Computed values

α-cristobalite SiO2(101) with a single-silanol density of 4.9 × 10^14 cm⁻², etch step (*O)3SiF + HF(g) + NH3(g) → (*O)2SiF2 + *OH + NH3(g) (HF breaking the Si-O back bond, with NH3 as the proton's relay), 1.63 nm² cell / r2SCAN+rVV10 (remark: this method missed its lab check on barriers) / activation barrier relative to the adsorbed state 1.12 eV / ETS relative to the separated reactants -0.55 eV / reverse barrier from an intermediate 0.41 eV